[PBEsol] AgAu3In4Sn4 [P-43m]: mixing energy relative to AgInSn and AuInSn in the F-43m structure = 1.495 meV per atom